Simulation summary

Crystal & Symmetry & Case & Theory & Result & measured \\
\hline
LiUNbO6 & P21/c & - & r2SCAN+U & density ρ 5.88 g cm⁻³; energy relative to competing phases -20 meV atom⁻¹ & - \\
KNiSnO4 & C2 & - & r2SCAN+U & density ρ 4.61 g cm⁻³; energy relative to competing phases 24 meV atom⁻¹ & - \\
Rb2AuRhI6 & P21/c & - & r2SCAN+rVV10 & density ρ 5.76 g cm⁻³; energy relative to competing phases 77 meV atom⁻¹; cohesive energy (E_coh) 2.77 eV per atom & - \\
ZnW2O4 & Fd-3m & - & DFT (r2SCAN) & density ρ 10.48 g cm⁻³; energy relative to competing phases 459 meV atom⁻¹; cohesive energy (E_coh) 5.49 eV per atom; N(E_F) 0.13 per eV per atom & - \\
Mo2CrB6 & P6/mmm & - & DFT (r2SCAN) & density ρ 6.73 g cm⁻³; energy relative to competing phases 97 meV atom⁻¹; cohesive energy (E_coh) 6.09 eV per atom; N(E_F) 0.36 per eV per atom & - \\
BaAu2Se2 & I41/amd & - & DFT-PBE & density ρ 7.46 g cm⁻³; energy relative to competing phases -16 meV atom⁻¹; cohesive energy (E_coh) 3.54 eV per atom & - \\
CsMgVO4 & F-43m & - & DFT (r2SCAN) & density ρ 3.05 g cm⁻³; energy relative to competing phases 26 meV atom⁻¹; cohesive energy (E_coh) 5.30 eV per atom & - \\
cubic spinel ZnIn2S4 & - & - & DFT (r2SCAN) & density ρ 4.67 g cm⁻³; energy relative to competing phases 0 meV atom⁻¹; cohesive energy (E_coh) 3.40 eV per atom & density 4.74 g/cm³ (spinel, prepared at 40 kbar and 670 K, quenched) \\
LiNbCoGa & F-43m & - & DFT-PBE & density ρ 7.28 g cm⁻³; energy relative to competing phases -38 meV atom⁻¹; cohesive energy (E_coh) 4.39 eV per atom & - \\
LiOH·H2O & Pm & - & r2SCAN+D4 & density ρ 1.56 g cm⁻³ & LiOH(H2O) (monoclinic, C2/m): density 1510 kg/m³, or 1.51 g/cm³ (298 K) \\
baddeleyite-type TaON & - & - & DFT (r2SCAN) & density ρ 10.95 g cm⁻³; energy relative to competing phases -53 meV atom⁻¹; cohesive energy (E_coh) 7.37 eV per atom & - \\
BaIn2Cl6 & P-6c2 & - & DFT (r2SCAN) & density ρ 3.17 g cm⁻³; energy relative to competing phases 92 meV atom⁻¹; cohesive energy (E_coh) 3.36 eV per atom & - \\
Cs4PdSn4 & P42/n & - & DFT-PBE & density ρ 4.44 g cm⁻³; energy relative to competing phases 17 meV atom⁻¹; cohesive energy (E_coh) 2.47 eV per atom & - \\
FeNi4P & Cmcm & - & DFT (r2SCAN) & density ρ 8.14 g cm⁻³; energy relative to competing phases 110 meV atom⁻¹; cohesive energy (E_coh) 4.66 eV per atom; N(E_F) 0.80 per eV per atom & - \\
Rb2AgBiBr6 & Fm-3m & - & DFT (r2SCAN) & density ρ 4.47 g cm⁻³; energy relative to competing phases 19 meV atom⁻¹; cohesive energy (E_coh) 2.71 eV per atom & - \\
chalcopyrite AgInTe2 & - & - & DFT (r2SCAN) & density ρ 5.82 g cm⁻³; energy relative to competing phases -42 meV atom⁻¹; cohesive energy (E_coh) 2.83 eV per atom & density 6.12 g/cm³ (chalcopyrite, X-ray), cohesive energy 2.68 eV per atom (mass spectrometry) \\
LiMg2MnO4 & Cmce & - & DFT-PBE & density ρ 3.86 g cm⁻³; energy relative to competing phases -6 meV atom⁻¹; cohesive energy (E_coh) 4.90 eV per atom & - \\
Li2MgGeO4 & Pc & - & DFT (r2SCAN) & density ρ 3.35 g cm⁻³; energy relative to competing phases -15 meV atom⁻¹; cohesive energy (E_coh) 4.87 eV per atom & - \\
Gd2Zr2N3 & C2/m & - & DFT (r2SCAN) & density ρ 8.05 g cm⁻³; energy relative to competing phases 41 meV atom⁻¹; cohesive energy (E_coh) 6.43 eV per atom; N(E_F) 0.28 per eV per atom & - \\
U2Co2Sn & Pbam & - & DFT (r2SCAN) & density ρ 12.56 g cm⁻³; energy relative to competing phases 30 meV atom⁻¹; cohesive energy (E_coh) 4.87 eV per atom; N(E_F) 1.15 per eV per atom & - \\
(ClO2)SbF6 & P2/c & - & r2SCAN+rVV10 & density ρ 3.62 g cm⁻³; energy relative to competing phases -25 meV atom⁻¹; cohesive energy (E_coh) 3.17 eV per atom & - \\
La2ICl2 & C2/m & - & r2SCAN+rVV10 & density ρ 4.78 g cm⁻³; energy relative to competing phases 71 meV atom⁻¹; cohesive energy (E_coh) 4.49 eV per atom & - \\
GdYF6 & P-1 & - & DFT (r2SCAN) & density ρ 5.44 g cm⁻³; energy relative to competing phases 21 meV atom⁻¹; cohesive energy (E_coh) 6.11 eV per atom & - \\
Na2NiSe2 & C2/m & - & r2SCAN+rVV10 & density ρ 3.97 g cm⁻³; energy relative to competing phases 46 meV atom⁻¹; cohesive energy (E_coh) 3.36 eV per atom & - \\
Li2Sr2Nb3O10 & I4/mmm & - & DFT (r2SCAN) & density ρ 5.03 g cm⁻³; energy relative to competing phases 10 meV atom⁻¹; cohesive energy (E_coh) 6.19 eV per atom; N(E_F) 0.18 per eV per atom & - \\
Li2Ba & I4/mcm & - & DFT (r2SCAN) & density ρ 2.29 g cm⁻³; cohesive energy (E_coh) 1.65 eV per atom & - \\
hexagonal GeSb4Te7 & - & - & vdW-DF-cx & density ρ 6.51 g cm⁻³; energy relative to competing phases 0 meV atom⁻¹ & density 6.503 g/cm³ (trigonal, calculated from lattice parameters) \\
KVBr2F & Pnma & - & DFT (r2SCAN) & density ρ 3.51 g cm⁻³; energy relative to competing phases 43 meV atom⁻¹; cohesive energy (E_coh) 3.87 eV per atom & - \\
Mn2FeGaC & C2/m & - & DFT (r2SCAN) & density ρ 6.75 g cm⁻³; energy relative to competing phases 35 meV atom⁻¹; cohesive energy (E_coh) 4.42 eV per atom; N(E_F) 0.32 per eV per atom & - \\
TaNb4Si2B & Ima2 & spin polarisation off & DFT-PBE & density ρ 8.45 g cm⁻³; cohesive energy (E_coh) 7.11 eV per atom; N(E_F) 0.23 per eV per atom & - \\
RbLiY2S4 & R-3m & - & r2SCAN+rVV10 & density ρ 3.52 g cm⁻³; energy relative to competing phases 6 meV atom⁻¹; cohesive energy (E_coh) 5.08 eV per atom & - \\
Fe2GaAl3 & P4mm & - & DFT (r2SCAN) & density ρ 5.67 g cm⁻³; cohesive energy (E_coh) 4.01 eV per atom; N(E_F) 0.04 per eV per atom & - \\